Computed values

ordered Sr0.75Ca0.25S [P4/mmm, no. 123], (110) slab, 14.7 Å film by PBEsol => surface energy σ 0.43 J/m2